Simulation summary

Crystal & Functional & Ta-N distance to the leaving ligand in the reactant [Å] & Total Wiberg-Mayer bond order to the leaving ligand & Relaxed force constant of the bond that breaks [N/m] & Bader charge on the leaving ligand in the reactant [e] & Electronic dissociation energy to unrelaxed fragments [kJ/mol] \\
\hline
gas-phase reaction TaCl2(NMe2)3 → TaCl2(NMe2)2 + NMe2 & PBE0-D3(BJ) & 2.005 & 0.98 & 317 & -0.46 & 388 \\
gas-phase reaction TaF4(NHtBu) → TaF4 + NHtBu & PBE0-D3(BJ) & 1.932 & 1.16 & 415 & -0.40 & 449 \\
gas-phase reaction Ta(NtBu)(NEtMe)3 → Ta(NtBu)(NEtMe)2 + NEtMe & PBE0-D3(BJ) & 2.015 & 0.87 & 311 & -0.58 & 404 \\